compound	functional	remark	reaction enthalpy at 298 K [kJ/mol]
the gas-phase silylation Ta(CH3O)5 + Si2H6 → Ta(CH3O)4(SiH3) + SiH3OCH3	r²SCAN-D4//ωB97X-D3(BJ)	not checked against measurements	44.9